Simulation summary

Compound, System, Functional, Remark, Average high-frequency dielectric constant ε∞
"tetragonal Hf0.5Zr0.5O2 (P42/nmc) doped with nitrogen on 3.12% of the anion sites, charge-balanced by oxygen vacancies on 1.56% of the O sites", "fully relaxed, single Hf16Zr16O61N2 SQS", HSE06, not checked against measurements, 4.67